HSE run on 2H-aluminum nitride, complex of aluminum-site scandium and the nitrogen vacancy, charge 0, spin 1/2, about Cs symmetry, nucleus: Al with 4 N at 1.87 to 1.90 Å, 5.35 Å from the atom with the most spin, mean of 2 alike (remark: the isotropic part lacks core polarization) finished: isotropic ²⁷Al HFCC = 22.8 MHz, axial part b of the aluminum-27 hyperfine interaction (A∥ = A_iso + 2b) = 1.60 MHz
r²SCAN on HSE06 geometries run on alpha-aluminum oxide (R-3c), complex of oxygen-site carbon and oxygen-site chlorine, charge 0, spin 1/2, about C1 symmetry, nucleus: Al with 3 O at 1.76 to 1.87 Å, 1 C at 1.97 Å and 1 Cl at 2.19 Å, 1.97 Å from the atom with the most spin (remark: the isotropic part lacks core polarization) finished: isotropic ²⁷Al HFCC = 33.8 MHz, axial part b of the aluminum-27 hyperfine interaction (A∥ = A_iso + 2b) = 4.78 MHz